First-principles data

a 5-layer stack of WS2 in AbA BcB CbC AcA CbC stacking, sites lettered from the bottom, anions in capitals | optB86b-vdW (remark: not checked against measurements) | ⟨φ⟩_2 − ⟨φ⟩_1 (layer averages of the electrostatic potential at the atoms, numbered from the lowest layer) -49.7 mV | ⟨φ⟩_3 − ⟨φ⟩_2 (layer averages of the electrostatic potential at the atoms, numbered from the lowest layer) 0.1 mV | ⟨φ⟩_4 − ⟨φ⟩_3 (layer averages of the electrostatic potential at the atoms, numbered from the lowest layer) 57.2 mV | ⟨φ⟩_5 − ⟨φ⟩_4 (layer averages of the electrostatic potential at the atoms, numbered from the lowest layer) -63.9 mV
4-layer MoS$_{2}$ slab with the stacking sequence AbA BcB CbC BcB, site order: bottom to top, uppercase = anion | optB86b-vdW (remark: not checked against measurements) | ⟨φ⟩_2 − ⟨φ⟩_1 (layer averages of the electrostatic potential at the atoms, numbered from the lowest layer) -50.1 mV | ⟨φ⟩_3 − ⟨φ⟩_2 (layer averages of the electrostatic potential at the atoms, numbered from the lowest layer) -1.5 mV | ⟨φ⟩_4 − ⟨φ⟩_3 (layer averages of the electrostatic potential at the atoms, numbered from the lowest layer) -7.7 mV
4-layer stack of H-MoTe2 in AbA BcB CbC BaB stacking, site order: bottom to top, uppercase = anion | optB86b-vdW (remark: not checked against measurements) | ⟨φ⟩_2 − ⟨φ⟩_1 (layer averages of the electrostatic potential at the atoms, numbered from the lowest layer) -44.2 mV | ⟨φ⟩_3 − ⟨φ⟩_2 (layer averages of the electrostatic potential at the atoms, numbered from the lowest layer) -3.6 mV | ⟨φ⟩_4 − ⟨φ⟩_3 (layer averages of the electrostatic potential at the atoms, numbered from the lowest layer) -61.9 mV
5-layer stack of WSe2 in AbA CaC BcB CaC AbA stacking, site order: bottom to top, uppercase = anion | optB86b-vdW (remark: not checked against measurements) | ⟨φ⟩_2 − ⟨φ⟩_1 (layer averages of the electrostatic potential at the atoms, numbered from the lowest layer) 58.6 mV | ⟨φ⟩_3 − ⟨φ⟩_2 (layer averages of the electrostatic potential at the atoms, numbered from the lowest layer) 49.6 mV | ⟨φ⟩_4 − ⟨φ⟩_3 (layer averages of the electrostatic potential at the atoms, numbered from the lowest layer) -49.6 mV | ⟨φ⟩_5 − ⟨φ⟩_4 (layer averages of the electrostatic potential at the atoms, numbered from the lowest layer) -58.6 mV
stack of α-In2Se3 (fourfold side up), α-In2Se3 (fourfold side down) and α-In2Se3 (fourfold side down) (bottom to top) in AcBbA CbBaC AbBcA stacking, site order: bottom to top, uppercase = anion | rev-vdW-DF2 with spin-orbit coupling (remark: not checked against measurements; rough, as the gap is nearly or fully closed) | ⟨φ⟩_2 − ⟨φ⟩_1 (layer averages of the electrostatic potential at the atoms, numbered from the lowest layer) 155.9 mV | ⟨φ⟩_3 − ⟨φ⟩_2 (layer averages of the electrostatic potential at the atoms, numbered from the lowest layer) -799.8 mV
7-layer stack of BN in Ab Bc Ca Ab Bc Ca Ab stacking, site order: bottom to top, uppercase = anion | DFT (LDA) (remark: not checked against measurements) | ⟨φ⟩_2 − ⟨φ⟩_1 (layer averages of the electrostatic potential at the atoms, numbered from the lowest layer) 163.5 mV | ⟨φ⟩_3 − ⟨φ⟩_2 (layer averages of the electrostatic potential at the atoms, numbered from the lowest layer) 148.0 mV | ⟨φ⟩_4 − ⟨φ⟩_3 (layer averages of the electrostatic potential at the atoms, numbered from the lowest layer) 148.0 mV | ⟨φ⟩_5 − ⟨φ⟩_4 (layer averages of the electrostatic potential at the atoms, numbered from the lowest layer) 147.9 mV | ⟨φ⟩_6 − ⟨φ⟩_5 (layer averages of the electrostatic potential at the atoms, numbered from the lowest layer) 147.9 mV | ⟨φ⟩_7 − ⟨φ⟩_6 (layer averages of the electrostatic potential at the atoms, numbered from the lowest layer) 131.3 mV
6-layer stack of InSe in AbbA BccB CaaC AbbA BccB CaaC stacking, site order: bottom to top, uppercase = anion | optB86b-vdW (remark: not checked against measurements) | ⟨φ⟩_2 − ⟨φ⟩_1 (layer averages of the electrostatic potential at the atoms, numbered from the lowest layer) 12.9 mV | ⟨φ⟩_3 − ⟨φ⟩_2 (layer averages of the electrostatic potential at the atoms, numbered from the lowest layer) -2.4 mV | ⟨φ⟩_4 − ⟨φ⟩_3 (layer averages of the electrostatic potential at the atoms, numbered from the lowest layer) -5.3 mV | ⟨φ⟩_5 − ⟨φ⟩_4 (layer averages of the electrostatic potential at the atoms, numbered from the lowest layer) -9.2 mV | ⟨φ⟩_6 − ⟨φ⟩_5 (layer averages of the electrostatic potential at the atoms, numbered from the lowest layer) -28.0 mV
4L-MoSe$_{2}$ (AbA/CaC/AcA/CaC), site order: bottom to top, uppercase = anion | rev-vdW-DF2 with spin-orbit coupling (remark: not checked against measurements) | ⟨φ⟩_2 − ⟨φ⟩_1 (layer averages of the electrostatic potential at the atoms, numbered from the lowest layer) 61.5 mV | ⟨φ⟩_3 − ⟨φ⟩_2 (layer averages of the electrostatic potential at the atoms, numbered from the lowest layer) 0.6 mV | ⟨φ⟩_4 − ⟨φ⟩_3 (layer averages of the electrostatic potential at the atoms, numbered from the lowest layer) -9.5 mV
5-layer stack of GaS in AbbA BccB AbbA BccB AbbA stacking, site order: bottom to top, uppercase = anion | optB86b-vdW (remark: not checked against measurements) | ⟨φ⟩_2 − ⟨φ⟩_1 (layer averages of the electrostatic potential at the atoms, numbered from the lowest layer) -8.5 mV | ⟨φ⟩_3 − ⟨φ⟩_2 (layer averages of the electrostatic potential at the atoms, numbered from the lowest layer) 15.7 mV | ⟨φ⟩_4 − ⟨φ⟩_3 (layer averages of the electrostatic potential at the atoms, numbered from the lowest layer) -15.7 mV | ⟨φ⟩_5 − ⟨φ⟩_4 (layer averages of the electrostatic potential at the atoms, numbered from the lowest layer) 8.5 mV
3-layer stack of MoSi2N4 in AbBcBbA BcCaCcB AbBcBbA stacking, site order: bottom to top, uppercase = anion | r2SCAN+rVV10 (remark: not checked against measurements) | ⟨φ⟩_2 − ⟨φ⟩_1 (layer averages of the electrostatic potential at the atoms, numbered from the lowest layer) 129.3 mV | interlayer charge transfer (electrons moving from layer 1 up to layer 2) -2.63 ×10¹² cm⁻² | ⟨φ⟩_3 − ⟨φ⟩_2 (layer averages of the electrostatic potential at the atoms, numbered from the lowest layer) -129.3 mV | interlayer charge transfer (electrons moving from layer 2 up to layer 3) 2.63 ×10¹² cm⁻²
4-layer stack of WSi2N4 in AbBcBbA BcCaCcB CaAbAaC AbBcBbA stacking, site order: bottom to top, uppercase = anion | optB86b-vdW (remark: not checked against measurements) | ⟨φ⟩_2 − ⟨φ⟩_1 (layer averages of the electrostatic potential at the atoms, numbered from the lowest layer) 142.2 mV | ⟨φ⟩_3 − ⟨φ⟩_2 (layer averages of the electrostatic potential at the atoms, numbered from the lowest layer) 141.4 mV | ⟨φ⟩_4 − ⟨φ⟩_3 (layer averages of the electrostatic potential at the atoms, numbered from the lowest layer) 137.7 mV